{"compound": "one vanadium atom on an unsupported GaSe monolayer with one selenium vacancy on the upper side", "method": "r2SCAN+rVV10", "remark": "not checked against measurements; assumes that the spin changes freely; leaving the opening costs more", "barrier to pass through the sheet from its deepest site [eV]": 2.83}
{"compound": "single W atom on freestanding 1H-MoS2 monolayer with two adjacent S column vacancies (four S atoms missing)", "method": "r2SCAN+rVV10", "remark": "not checked against measurements; leaving the opening costs more; at its deepest site the atom has taken the place of one Mo, which it pushed off", "barrier to pass through the sheet from its deepest site [eV]": 2.09}
{"compound": "isolated Sr atom on defective free-standing ML InSe (one V_Se, upper face)", "method": "rev-vdW-DF2 on r2SCAN+rVV10 geometries", "remark": "not checked against measurements; leaving the opening costs more; a lower state that displaces an atom of the sheet isn't counted", "barrier to pass through the sheet from its deepest site [eV]": 1.14}
{"compound": "one Mg atom on free-standing monolayer 1H-MoTe2 with two Te vacancies, one in each face and as close as they can be", "method": "HSE06+rVV10 on r2SCAN+rVV10 geometries", "remark": "not checked against measurements; may not be converged; assumes that the spin changes freely; leaving the opening costs more; at its deepest site the atom has taken the place of one Mo, which it pushed off", "barrier to pass through the sheet from its deepest site [eV]": 1.09}
{"compound": "1T-TiS2 monolayer, free-standing, with adjacent upper-face and lower-face S vacancies at minimum separation and one Zr atom", "method": "r2SCAN+rVV10", "remark": "not checked against measurements; the empty opening is metastable; at its deepest site the atom has taken the place of one Ti, which it pushed off; a lower state that displaces an atom of the sheet isn't counted", "barrier to pass through the sheet from its deepest site [eV]": 1.58}
{"compound": "single niobium atom on free-standing graphene with a divacancy whose 4 rim atoms alternate N, O, N, ...", "method": "RPBE on r2SCAN+rVV10 geometries", "remark": "not checked against measurements; leaving the opening costs more", "barrier to pass through the sheet from its deepest site [eV]": 2.94}
{"compound": "one Zr atom on free-standing graphene with a single C vacancy whose 3 rim atoms are replaced by N", "method": "RPBE on r2SCAN+rVV10 geometries", "remark": "not checked against measurements; leaving the opening costs more", "barrier to pass through the sheet from its deepest site [eV]": 1.78}
{"compound": "one Zn atom on free-standing monolayer GaS with one S vacancy in the upper face", "method": "HSE06+rVV10 on r2SCAN+rVV10 geometries", "remark": "not checked against measurements; a lower state that displaces an atom of the sheet isn't counted", "barrier to pass through the sheet from its deepest site [eV]": 1.50}